TaMoN2 [P-3m1], (10-10) surface, 9.9 Å film | DFT (LDA) | theoretical bandgap: 0.00 eV
trigonal magnesium bismuthide(112̄0), 9.4 Å thin film | DFT-HSE06 | theoretical bandgap: 0.47 eV [lab value: Mg3Bi2 (amorphous): optical gap = 0.42 eV (film, annealed at 200 K, 40.4 at.% Bi, optical absorption)]
Ca₃O₁₄SnTa₄ [R3̄m, No. 166] | PBE0 | theoretical bandgap: 2.89 eV
ordered Hf₀.₅Ti₀.₅S₂ [P3̄m1, No. 164] | B3LYP | theoretical bandgap: 1.29 eV
zinc-blende ZnO(110), 8.2 Å thin film | PBE0@PBE | theoretical bandgap: 3.56 eV [lab value: bulk ZnO (zinc blende, F-43m): band gap = 3.27 eV]
lutetium monosulfide(101̄0) [P6₃/mmc, No. 194], 12.5 Å thin film | vdW-DF2 | theoretical bandgap: 0.00 eV
tantalum pentoxide(010) [Cmmm, No. 65], 19.7 Å thin film | PBE0@PBE | theoretical bandgap: 3.44 eV [lab value: bulk Ta2O5 (phase not stated): band gap = 4.0 eV]
Al₉Nb₂Ta [Immm, No. 71] | DFT (LDA) | theoretical bandgap: 0.00 eV
MoNb₃W₂(112̄0) [P3m1, No. 156], 4.6 Å thin film | DFT (LDA) | theoretical bandgap: 0.00 eV
ordered Hg₀.₅Cd₀.₅Se(112̄0) [P3m1, No. 156], 4.4 Å thin film | HSEsol | theoretical bandgap: 2.51 eV
ordered GaTe₀.₂₅Se₀.₇₅ [P2/m, No. 10], free-standing 2D crystal, 2-layer slab | HSE06@PBE | theoretical bandgap: 2.02 eV
SiO2 [Pna21], (100) surface, 5.1 Å film | DFT (LDA) | theoretical bandgap: 5.83 eV [lab value: bulk SiO2 (amorphous, fused silica): band gap = 8.7 eV]
γ-Nb4N3 [I4/mmm] | DFT-PBEsol | theoretical bandgap: 0.00 eV [lab value: NbN0.75 (alloy): band gap = 0 eV (metallic, no gap)]
calcium metavanadate [C2/m, No. 12] | DFT (LDA) | theoretical bandgap: 2.76 eV
1T-VS2 [P-3m1] | rev-vdW-DF2 | theoretical bandgap: 0.00 eV
SnZnS2 [R3m] | rev-vdW-DF2 | theoretical bandgap: 0.99 eV